Calculated properties

- orthorhombic Pd2Sn (Pnma): r²SCAN energy of the highest-frequency phonon mode 25 meV